{"compound": "BaSrTiSnO6", "space_group": "F-43m", "method": "PBEsol", "remark": "doubtful: the cell and its end members may not have kept one structure", "ΔH_mix relative to Ba2TiSnO6 (Fm-3m) and Sr2TiSnO6 (Fm-3m) [meV atom⁻¹]": 4.983}